stepped Mo(321) with one top-plane Mo atom replaced by W
functional: r²SCAN+rVV10 on rescaled rev-vdW-DF2 geometries
remark: the same calculation in rev-vdW-DF2 missed its lab check on pure metals
substitution energy (W taken from solid W, Mo returned to solid Mo): 0.37 eV
segregation energy (from the like site 4.0 Å deep, negative if this site is favored): 0.36 eV

amorphous In-Ga-Zn-O (In:Ga:Zn = 5:1:3), O atom (bonded to 4 In; 3.93 Å from the defect) at interstitial H (charge -1; as a hydroxyl; nearest metals Zn at 2.4 Å, Zn at 2.5 Å, In at 2.5 Å, In at 2.9 Å and In at 3.3 Å)
functional: r²SCAN
remark: not checked against measurements; a learned potential made the glass; it may ionize in a larger cell; metals trap two of the electrons, and in HSE06 such forms are almost never as stable as charge +1; includes a lasting rearrangement of the glass; without the cell's charged background, about 0.2 eV higher per unit of positive charge; with the core hole its sign may differ
initial-state O 1s binding-energy shift (relative to its element's mean in the defect-free film): 0.10 eV
initial-state O 1s binding-energy shift (relative to the same atom without the defect): 0.12 eV

amorphous In-Ga-Zn oxide (In:Ga:Zn = 2:1:2), O atom (bonded to 2 Ga and 1 Zn; 3.67 Å from the defect) at an O vacancy (charge 0; the missing O was bonded to 1 In, 1 Ga and 1 Zn; nearest metals Ga at 1.6 Å, Zn at 1.6 Å, In at 2.0 Å, In at 3.5 Å and Ga at 3.6 Å)
functional: r²SCAN
remark: such values missed their lab check; a learned potential made the glass
quadrupole coupling C_Q of ¹⁷O: 4.40 MHz
field-gradient asymmetry η: 0.22

Si_Al substitutional defect at the 180° DW on (10-10) in wz-AlN, IDB* (zigzag), biaxial (0001) strain of +2%, defect charge state +1, areal density on the wall 1/(93 Å²), wall motion with no bowing or kinks allowed
functional: r²SCAN+rVV10
remark: not checked against measurements
barrier for the same area of wall without the defect: 2.525 eV

Ru(0001), with a quarter layer of O in hcp hollows (2×2), C atom (bonded to 3 H and C; one of 3 alike) of intact adsorbed NEt3, coverage 0.99 per nm²
functional: RPBE ΔSCF on r²SCAN+rVV10 geometries
remark: its lab check passed, but had no case like this; the hole is probably overscreened in this small cell
core-level C 1s binding energy (from the Fermi level, calibrated to one measured line): 285.11 eV

gas-phase reaction AsH2(OiPr) → AsH + iPrOH
functional: ωB97M-V//PBE0-D3(BJ)
remark: not checked against measurements
reaction enthalpy at 298 K: 129.8 kJ/mol
Gibbs energy of reaction at 298 K and 1 bar: 84 kJ/mol
Gibbs energy of reaction at 500 K and 1 bar: 52 kJ/mol
Gibbs energy of reaction at 700 K and 1 bar: 21 kJ/mol

gaseous TaCl4I, name: tetrachloroiodotantalum
functional: ωB97M-V//ωB97X-D3(BJ)
remark: not checked against measurements; probably a little low, as the bonds to iodine come out too short
vertical electron affinity: 2.58 eV
anion vertical detachment energy: 3.17 eV

SiH2Cl2_ads → SiH2Cl_ads + Cl_ads on silicon-terminated NiSi2(111)
functional: RPBE//rev-vdW-DF2
remark: the reactant is unbound in this method, so this means little
activation barrier from the adsorbed reactant: 0.85 eV